Simulation summary

r2SCAN gives BaInIO6 (space group P312) an average volume per atom of 16.2 Å³ per atom.